* tetragonal PbTiO3 (P4mm, tetragonal), at the r2SCAN geometry: G0W0 and the Bethe-Salpeter equation, for the lowest exciton, which may be dark or indirect (remark: estimated for the indirect exciton, with the direct one at 4.07 eV) calculated optical gap 3.09 eV
* AgScP2O7 (C2, monoclinic): r2SCAN rms displacement along one axis at 298 K (Ag) 0.162 Å, rms displacement along one axis at 298 K (Sc) 0.071 Å, rms displacement along one axis at 298 K (P) 0.069 Å, rms displacement along one axis at 298 K (O) 0.096 Å
* Ti2FeCo3 (P-3m1, trigonal): r²SCAN + spin-orbit coupling magnetic anisotropy field 0.44 T
* V2RuIr (Immm): r2SCAN field gradient Vzz (Ir) 3.76 ×10²¹ V/m², field gradient's asymmetry (Ir) 0.35, quadrupole coupling size (Ir) 74.3 MHz, highest NQR line (Ir) 37.9 MHz
* YAuSi (P-6m2, hexagonal), 197Au Mössbauer parameters: r2SCAN quadrupole splitting (Au) 2.82 mm/s, field gradient Vzz (Au) 26.6 ×10²¹ V/m², field gradient's asymmetry (Au) 0.00
* Y2Ir2Zn (C2/c), 193Ir Mössbauer spectrum: r2SCAN quadrupole splitting (Ir) -5.43 mm/s, field gradient Vzz (Ir) -33.7 ×10²¹ V/m², field gradient's asymmetry (Ir) 0.53
* SrIrSi (P213, cubic): r2SCAN quadrupole coupling size (Ir) 511 MHz, highest NQR line (Ir) 256 MHz
* orthorhombic MgGeN2, Ge self-interstitial (Ge_i): HSE06 (remark: further charges may be stable) transition level above valence band (+4/+2) 2.02 eV, transition level below conduction band (+4/+2) 2.12 eV
* a-Al0.8P0.2O1.7/Ge7Sn: r2SCAN (remark: a learned potential made the glass; this method failed its lab check) insulator density 2.530 g/cm³, insulator's optical permittivity 2.348
* K4IrO6 (R-3c, rhombohedral), 193Ir Mössbauer parameters: r2SCAN quadrupole splitting (Ir) 3.41 mm/s, field gradient Vzz (Ir) 22.1 ×10²¹ V/m², field gradient's asymmetry (Ir) 0.08
* ZrCl3 (P63/mcm, hexagonal): r2SCAN formation energy -2.05 eV/atom [lab value: ZrCl3 (phase not stated): formation enthalpy -719.6 kJ/mol]
* TiCuGa (P-6m2): r2SCAN Curie Weiss temperature -2.4 K
* P-4m2 AlInP2(001) [zincblende (100)] on I4mm Pb2ZrTiO6(110) [perovskite (100)]: r²SCAN+rVV10 work of separation 1.86 J/m², shortest distance across 1.83 Å, interface dipole 1.80 eV
* Mg3Si2O5(OH)4 (P31m, trigonal), 300 K: r²SCAN+rVV10 four phonon percent of heat carrying phonons scattering 6, tunnelling percent of conductivity 5
* WMoFeB2 (Imm2, orthorhombic): r²SCAN + spin-orbit coupling magnetic anisotropy constant 2.62 MJ/m³, magnetic anisotropy energy 0.84 meV per magnetic atom
* Fr2CoCrS4 (Fddd, orthorhombic): r²SCAN+rVV10 shifted to the HSE06 gap refractive index at long wavelengths 2.34, electronic permittivity 5.59, refractive index at 589 nm 2.18, birefringence at long wavelengths 0.686, birefringence at 589 nm 0.332, onset of direct absorption at 1 per μm 1.76 eV
* HfZrFe (C2/m, monoclinic): r²SCAN + spin-orbit coupling magnetic anisotropy constant 0.093 MJ/m³, magnetic anisotropy energy 0.033 meV per magnetic atom
* PtN2S2 (C2/m): r²SCAN + spin-orbit coupling undoped carriers of each sign (900 K) 8.2e+15 per cm³
* Y3Mg3CuAuGa (P-6, hexagonal), 197Au Mössbauer parameters: r2SCAN quadrupole splitting (Au) 2.58 mm/s, field gradient Vzz (Au) 24.4 ×10²¹ V/m², field gradient's asymmetry (Au) 0.00
* NiRh4Ir4 (I4/mmm): r²SCAN + spin-orbit coupling magnetic anisotropy constant -0.93 MJ/m³, magnetic anisotropy energy -0.71 meV per magnetic atom
* LiTl3Np2Se6 (C2/m, monoclinic): r²SCAN+rVV10 volume 28.2 Å³/atom
* CaEuH2I2 (P4mm, tetragonal): r²SCAN+U Curie Weiss temperature -5.6 K
* Ni4CuZn2 (Immm, orthorhombic): r²SCAN + spin-orbit coupling magnetic anisotropy constant 0.23 MJ/m³, magnetic anisotropy energy 0.058 meV per magnetic atom, magnetic anisotropy field 2.5 T, magnetic hardness parameter 2.29, bound on the energy product 11 kJ/m³
* Ni12Pt3Cu (P4/mmm, tetragonal): r²SCAN + spin-orbit coupling orbital moments (spins along [110], Cu) 0.005 μB